{"compound": "Ba2Bi3", "space_group": "Immm", "system": "(011) surface, ending in Bi over Ba", "method": "r²SCAN+rVV10", "surface energy σ [J m-2]": 0.5}
{"compound": "wurtzite-stannite Cu2HgS4Si", "system": "aluminum-on-silicon substitution (Al_Si)", "method": "HSE06", "(0/−) acceptor level above the valence band [eV]": 0.07, "(0/−) acceptor level below the conduction band [eV]": 1.57}
{"compound": "zincblende GaP", "space_group": "F-43m, no. 216", "system": "pair made of an oxygen-on-phosphorus substitution and a phosphorus monovacancy (O_P–V_P)", "method": "r²SCAN", "remark": "O_P–v_P(-2) can rearrange into a lower defect; O_P–v_P can rearrange into a lower defect; v_P can rearrange into a lower defect", "pair binding energy (positive if bound) for (O_P–V_P)^2- formed from O_P^- + V_P^- [eV]": 0.67}
{"compound": "tetragonal La2O2Te", "space_group": "I4/mmm, no. 139", "system": "small hole polaron", "method": "r²SCAN", "remark": "no self-trapped carrier was found", "polaron binding energy [eV]": 0.00}
{"compound": "wurtzite GaN", "system": "pair made of a silicon-on-gallium substitution and a silicon-on-gallium substitution (Si_Ga–Si_Ga)", "method": "HSE06", "pair binding energy (positive if bound) for Fermi level at the valence band maximum [eV]": -0.59, "pair binding energy (positive if bound) for Fermi level in the middle of the gap [eV]": -0.59, "pair binding energy (positive if bound) for Fermi level at the conduction band minimum [eV]": -0.59, "pair binding energy (positive if bound) for neutral pair from neutral constituents [eV]": -0.59}
{"compound": "orthorhombic S3Sc2", "space_group": "Fddd, no. 70", "system": "zirconium-on-scandium substitution (Zr_Sc), Wyckoff site 16g, x = 0.12, y = 0.12, z = 0.04, growth conditions minimizing the defect's E_form", "method": "r²SCAN with HSE06 band edges", "remark": "further charges may be stable", "defect formation energy at the valence band maximum (q = +1) [eV]": -1.64, "defect formation energy at the valence band maximum (q = 0) [eV]": 0.33}
{"compound": "Mg4CdS5", "space_group": "I-4m2", "system": "Tb on Cd's site", "method": "r²SCAN with HSE06 band edges", "remark": "further charges may be stable", "number of unpaired spins in the +1 charge state (4f electrons not counted)": 0.00, "number of unpaired spins in the 0 charge state (4f electrons not counted)": 1}
{"compound": "hexagonal SZn", "system": "native zinc interstitial (Zn_i)", "method": "HSE06", "remark": "further charges may be stable", "free-to-bound emission linewidth at 300 K (hole capture in charge state +1) [eV]": 0.44}